Computed values

- TlBaNbS<sub>4</sub> (Pnma, orthorhombic): r²SCAN+rVV10 field gradient Vzz (Nb) -1.37 ×10²¹ V/m², field gradient's asymmetry (Nb) 0.17, quadrupole coupling size (Nb) 10.6 MHz, highest NQR line (Nb) 1.76 MHz
- TiFePd<sub>2</sub> (P4/mmm, tetragonal): r2SCAN meta-GGA field gradient Vzz (Ti) 0.87 ×10²¹ V/m², field gradient's asymmetry (Ti) 0.00, quadrupole coupling size (Ti) 5.22 MHz, highest NQR line (Ti) 1.12 MHz, field gradient Vzz (Fe) 3.92 ×10²¹ V/m², field gradient's asymmetry (Fe) 0.00
- Mn2CuGa4 (I4/mmm): r2SCAN meta-GGA field gradient Vzz (Mn) -2.00 ×10²¹ V/m², field gradient's asymmetry (Mn) 0.87, quadrupole coupling size (Mn) 16.0 MHz, highest NQR line (Mn) 4.32 MHz, field gradient Vzz (Cu) 0.42 ×10²¹ V/m², field gradient's asymmetry (Cu) 0.00
- SrFeP<sub>2</sub>O<sub>7</sub> (P2<sub>1</sub>/c, monoclinic): r²SCAN+U field gradient Vzz (Sr) 2.80 ×10²¹ V/m², field gradient's asymmetry (Sr) 0.85, quadrupole coupling size (Sr) 20.7 MHz, highest NQR line (Sr) 3.23 MHz, field gradient Vzz (Fe) 12.9 ×10²¹ V/m², field gradient's asymmetry (Fe) 0.65
- Sc<sub>4</sub>Pt<sub>7</sub>Ga<sub>6</sub> (Im-3m, cubic): r2SCAN meta-GGA field gradient Vzz (Sc) 6.67 ×10²¹ V/m², field gradient's asymmetry (Sc) 0.00, quadrupole coupling size (Sc) 35.5 MHz, highest NQR line (Sc) 7.61 MHz, field gradient Vzz (Ga) -1.87 ×10²¹ V/m², field gradient's asymmetry (Ga) 0.00
- C<sub>8</sub>H<sub>6</sub>ClNO<sub>4</sub> (P-1, triclinic): r²SCAN+rVV10 field gradient Vzz (N) -1.87 ×10²¹ V/m², field gradient's asymmetry (N) 0.31, quadrupole coupling size (N) 0.923 MHz, highest NQR line (N) 0.763 MHz, field gradient Vzz (Cl) 37.0 ×10²¹ V/m², field gradient's asymmetry (Cl) 0.22
- Sc<sub>3</sub>Zr<sub>3</sub>NiTe<sub>2</sub> (P-62m, hexagonal): r2SCAN meta-GGA field gradient Vzz (Sc) -2.62 ×10²¹ V/m², field gradient's asymmetry (Sc) 0.02, quadrupole coupling size (Sc) 14.0 MHz, highest NQR line (Sc) 2.99 MHz, field gradient Vzz (Zr) -5.18 ×10²¹ V/m², field gradient's asymmetry (Zr) 0.91
- KPBr<sub>4</sub> (P2<sub>1</sub>/c, monoclinic): r²SCAN+rVV10 field gradient Vzz (K) -1.30 ×10²¹ V/m², field gradient's asymmetry (K) 0.39, quadrupole coupling size (K) 1.89 MHz, highest NQR line (K) 0.968 MHz, field gradient Vzz (P) -5.04 ×10²¹ V/m², field gradient's asymmetry (P) 0.05
- Sr3Pd3Al (C2/m): r2SCAN meta-GGA field gradient Vzz (Al) 0.46 ×10²¹ V/m², field gradient's asymmetry (Al) 0.98, quadrupole coupling size (Al) 1.63 MHz, highest NQR line (Al) 0.432 MHz
- CaYCuSe<sub>2</sub>S (Cmcm, orthorhombic): r2SCAN meta-GGA field gradient Vzz (Cu) 0.24 ×10²¹ V/m², field gradient's asymmetry (Cu) 0.20, quadrupole coupling size (Cu) 1.27 MHz, highest NQR line (Cu) 0.639 MHz, field gradient Vzz (Se) 8.90 ×10²¹ V/m², field gradient's asymmetry (Se) 0.24
- NaBeZnAs<sub>2</sub> (C2/m, monoclinic): r2SCAN meta-GGA field gradient Vzz (Na) 0.81 ×10²¹ V/m², field gradient's asymmetry (Na) 0.24, quadrupole coupling size (Na) 2.05 MHz, highest NQR line (Na) 1.03 MHz, field gradient Vzz (Be) -0.108 ×10²¹ V/m², field gradient's asymmetry (Be) 0.61
- Sc5Pd6Cu (Immm): r2SCAN meta-GGA field gradient Vzz (Cu) 1.11 ×10²¹ V/m², field gradient's asymmetry (Cu) 0.84, quadrupole coupling size (Cu) 5.88 MHz, highest NQR line (Cu) 3.27 MHz
- LaAu<sub>4</sub>As (F-43m, cubic): r2SCAN meta-GGA field gradient Vzz (La) 0.00 ×10²¹ V/m², field gradient Vzz (As) 0.00 ×10²¹ V/m²
- Ni2InSe2S (Cc): r2SCAN meta-GGA field gradient Vzz (In) -4.17 ×10²¹ V/m², field gradient's asymmetry (In) 0.56, quadrupole coupling size (In) 77.8 MHz, highest NQR line (In) 12.6 MHz, field gradient Vzz (S) 5.51 ×10²¹ V/m², field gradient's asymmetry (S) 0.23
- Cs<sub>3</sub>NaMnCl<sub>6</sub> (R-3c, rhombohedral): r²SCAN+U+rVV10 field gradient Vzz (Cs) 5.08 ×10²¹ V/m², field gradient's asymmetry (Cs) 0.95, quadrupole coupling size (Cs) 0.421 MHz, highest NQR line (Cs) 0.082 MHz, field gradient Vzz (Na) -0.59 ×10²¹ V/m², field gradient's asymmetry (Na) 0.00
- Rh2HfGa (I4/mmm): r2SCAN meta-GGA field gradient Vzz (Ga) -0.25 ×10²¹ V/m², field gradient's asymmetry (Ga) 0.00, quadrupole coupling size (Ga) 1.03 MHz, highest NQR line (Ga) 0.513 MHz